Task: estimate the r2SCAN result for HfZrInC (#160).
Answer: interband ε2 (3 eV) 14 and interband ε2 (5 eV) 8.9

Q: What does r2SCAN give for BaPdCuGe₂ (#119)?
A: The interband ε2 (0.5 eV) is 22, the interband ε2 (0.75 eV) is 15, the interband ε2 (1 eV) is 15, the interband ε2 (1.25 eV) is 11, the interband ε2 (1.5 eV) is 12 and the interband ε2 (2 eV) is 14.

Task: estimate the r2SCAN result for BiOTeSe₂ (#129).
Answer: interband ε2 (0.5 eV) 29, interband ε2 (0.75 eV) 5.9, interband ε2 (1 eV) 2.3, interband ε2 (1.25 eV) 2.4, interband ε2 (1.5 eV) 6.4 and interband ε2 (2 eV) 7.1

Q: What does r2SCAN give for Nb₃AlC₂ (#194)?
A: The interband ε2 (3 eV) is 18 and the interband ε2 (5 eV) is 10.

Task: estimate the r2SCAN result for YbFe₂Si₂ (#139).
Answer: interband ε2 (3 eV) 10 and interband ε2 (5 eV) 7.5

Q: What does r2SCAN give for Ni₂PtZn (#139)?
A: The interband ε2 (3 eV) is 10 and the interband ε2 (5 eV) is 5.6.

Q: What does r2SCAN give for Cu5AlSi2 (Pbam)?
A: The interband ε2 (3 eV) is 11 and the interband ε2 (5 eV) is 7.8.

Task: estimate the r2SCAN result for La2RhPd3Al4 (P-4m2).
Answer: interband ε2 (3 eV) 7.4 and interband ε2 (5 eV) 6.2